We ran RPBE on BaSr2O3 (P-3m1, no. 164) (ε_[0001] = -2%, uniaxial) and found that its min. optical phonon freq. at Γ (imag. as negative) is 67.81 cm⁻¹.
We ran PET-OMat-S (machine-learned potential) on tantalum monophosphide (P-6m2, no. 187) (+2.4% (0001) biaxial strain) and found that its min. optical phonon freq. at Γ (imag. as negative) is 326.5 cm⁻¹.
We ran SevenNet-l3i5 (machine-learned potential) on KLiTe (P4/nmm) (+1% biaxial strain in the (001) plane) and found that its min. optical phonon freq. at Γ (imag. as negative) is 60.28 cm⁻¹.
When D022 titanium trialuminide (4.5 GPa) is calculated with EAM (force field) (remark: doubtful: it relaxed to a cell whose proportions differ from the given one's by over 8%), the min. optical phonon freq. at Γ (imag. as negative) is 237.8 cm⁻¹.
We ran GGA-PBEsol on MgZnO2 (P-3m1) (+2.4% uniaxial strain along [11-20], other dimensions held) and found that its min. optical phonon freq. at Γ (imag. as negative) is 75.45 cm⁻¹.
We ran SevenNet-l3i5 (machine-learned potential) on WMoCrN3 (R32) and found that its min. optical phonon freq. at Γ (imag. as negative) is -97.55 cm⁻¹.
We ran GGA-PBEsol on alpha-quartz silicon(IV) oxide and found that its min. optical phonon freq. at Γ (imag. as negative) is 121.5 cm⁻¹ and its direction-averaged optical dielectric constant is 2.481. As measured, it has an electronic permittivity of 2.4 (α-quartz).
We ran MACE-MPA-0 (machine-learned potential) on C15 YIr2 (Fd-3m) and found that its min. optical phonon freq. at Γ (imag. as negative) is 76.90 cm⁻¹.